First-principles data

[PBEsol (partly with r2SCAN force constants) + T-matrix and Boltzmann transport] aluminum nitride, Ti incorporated on the Al sublattice, charge -1, 2 unpaired electrons, no free-carrier scattering, 1e20 defects/cm³, averaged over directions (remark: the same calculation in r2SCAN missed its lab check on dopants that give free carriers; the defect's scattering is probably a little low; leaves out scattering by the defect's spin or reorientation): phonon thermal conductivity at 200 K = 215 W m-1 K-1, phonon thermal conductivity at 400 K = 111 W m-1 K-1, phonon thermal conductivity at 600 K = 78.2 W m-1 K-1